Simulation summary

DFT (r2SCAN) run on Li2CaMg2Cd5 (space group P4/mmm) finished: width of the energy window where the principal components of Re ε differ in sign = 0.00 eV, chroma C* = 7, CIELAB L* = 93, red–green coordinate a* = -2, CIE 1976 colour parameter b* = 7, minimum principal-axis plasma energy ħω_p,min = 5.70 eV
r²SCAN+rVV10 run on NaHgBi2 (space group P4/mmm) finished: magnetic moment = 0.00 Bohr magnetons per atom
a calculation of effective masses (r²SCAN on HSE06+D3's structure, without spin-orbit coupling) run on BiSI (bismuth sulfoiodide) (space group P3m1) finished: lowest hole effective mass in any crystal direction = 0.77 m_e, largest principal effective mass of holes = 1.06 m_e, VB1–VB2 splitting at the VBM = 0.62 eV, minimum interband spacing to the next-higher band over near-edge electron states = 0.62 eV, smallest energy separation to the next band among states near the valence band maximum = 0.45 eV
r²SCAN+rVV10 run on NbTeSe (space group P3m1) finished: charge-current spin polarization Pj (majority spin positive) = 0.0 %, root mean square Fermi velocity = 4.26 10⁵ m/s, minimum plasma energy ħω_p over all directions = 2.32 eV, resistivity–mean free path product = 15.9 10⁻¹⁶ Ω m², best-axis ρλ product = 12.6 10⁻¹⁶ Ω m², resistivity–mean free path product along the least favorable axis = 33.0 10⁻¹⁶ Ω m²
DFT (PBEsol) run on Li3Ca4IrN4 (space group Cmmm) finished: magnetic moment = 0.00 Bohr magnetons per atom
r²SCAN, for the best-conducting or the mean polarisation run on NiLuCa (space group Cmcm) finished: energy of the lowest-lying plasmon mode for the most conducting or the mean polarization = 11.31 eV
r²SCAN+rVV10 run on Cs3Au3As2 (space group R-3m) finished: magnetic moment = 0.00 Bohr magnetons per atom
DFT (r2SCAN) run on RaHBr (space group P4/nmm) finished: formation energy = -1.60 eV per atom